Simulation summary

| Formula | Space group | System | Theory | Result | expt. |
|---|---|---|---|---|---|
| FeTa2O6 | C2/m | (010) surface, 3.8 Å film | HSE06 | IP 5.72 eV | - |
| monoclinic FePd<sub>4</sub>Ni<sub>3</sub> | C2/m | - | r2SCAN | near-Fermi-level density of states (DOS, window half-width ≈ 0.4 eV) 0.923 states/eV per atom; spin polarization near the Fermi level -66.81 %; largest single-site spin moment (m<sub>max</sub>) 3.337 μ_B | - |
| KTlSe2 | I4/mcm | neutral K vacancy, 32-atom cell | r2SCAN | mean outward NN displacement Δr around the defect -0.044 Å; max. displacement of host atoms 0.402 Å | - |
| tetragonal chromium monosilicide | P4/nmm | (110) slab, film 10.6 angstroms in thickness | HSE06 | WF 4.71 eV | CrSi (P213): work function 3.47 eV (298 K) |